First-principles data

monoclinic CuGeP3Si (Cc, #9), hydrogen interstitial by the study of a defect (r2SCAN, against HSE06's band edges) → formation energy of the defect with the Fermi level at mid-gap, under growth conditions that favour it 1.58 eV
hexagonal BCa3O3Sb (P63/mmc, #194), nitrogen on the oxygen site by the study of a defect (r2SCAN, against HSE06's band edges, with one trapped carrier's self-interaction removed) → formation energy of the defect with the Fermi level at mid-gap, under growth conditions that favour it 0.78 eV
rhombohedral AlB2GaO6 (R-3, #148), fluorine on the oxygen site by the study of a defect (r2SCAN, against HSE06's band edges) → formation energy of the defect with the Fermi level at mid-gap, under growth conditions that favour it 1.58 eV
rhombohedral Ca2Li2MgSn2Te6 (R-3m, #166), hydrogen interstitial by the study of a defect (r2SCAN+rVV10, against HSE06's band edges) → formation energy of the defect with the Fermi level at mid-gap, under growth conditions that favour it 1.40 eV